First-principles data

Formula, Case, Method, Remark, −k_B d ln k_des/d(1/T) of the gaseous product at 250 °C [eV], "250 °C desorption rate constant of the gaseous product, as log10(k/s⁻¹)"
methylated a-SiO2 (SiOCH model) with 2.8 Si-CH3 and 1.4 OH per nm², "reaction O-H* + Hf(NEtMe)4 → O-Hf(NEtMe)3* + HNEtMe (Hf(NEtMe)4 = tetrakis(ethylmethylamido)hafnium), at a gas pressure of 10 Pa, in a 1.45 nm² simulation cell", transition-state theory on HSE06-D3(BJ)//r2SCAN+rVV10, not checked against measurements; an upper limit; one patch of a glass that a learned potential made; the slab may have a lower form, 0.88, 9.0